DFT results

orthorhombic Sb2Se2ICl [Pmn2_1] by r2SCAN+rVV10 => frequency of the softest optical mode at the Brillouin-zone center -21 cm⁻¹, highest zone-centre vibrational frequency including the LO shift 227 cm⁻¹
rhombohedral rubidium iodate [R3m] by r2SCAN+rVV10 => frequency of the softest optical mode at the Brillouin-zone center 88 cm⁻¹, highest zone-centre vibrational frequency including the LO shift 804 cm⁻¹, average frequency of the IR-active modes 113 cm⁻¹